First-principles data

- ordered Hf0.5Zr0.5Si [P21/m], +0.5% (001) biaxial strain: DFT (PBE) volume 17.6 Å³ per atom
- CdSMoO6, free-standing 2D crystal: DFT (PBEsol) electron affinity 5.62 eV
- zincblende germanium carbide: GFN1-xTB (tight binding) volume 12.4 Å³ per atom
- NaCl-type magnesium selenide: GW (G₀W₀@PBEsol) calculated band gap 3.00 eV [expt.: MgSe (zincblende, F-43m): band gap 4.0 eV]
- HfCoSi4 [Amm2]: DFT (PBEsol) density 7.046 g/cm³, mean distance to the nearest neighbour 2.450 Å, lattice constant a 3.652 Å, lattice constant b 3.536 Å, lattice constant c 12.77 Å, mean distance from the Co site to its 10 nearest neighbours 2.513 Å
- HfTi2Ta2N5 [R3m]: MACE-MPA-0 (machine-learned potential) formation energy -1.46 eV per atom
- Hf2ZrTiO8 [Pmm2], at 10 GPa: DFT (PBE) volume 10.5 Å³ per atom
- tetragonal tungstia [P4/nmm]: DFT (PBEsol) (remark: doubtful) mean distance to the nearest neighbour 1.823 Å, shortest distance from W to another atom 1.748 Å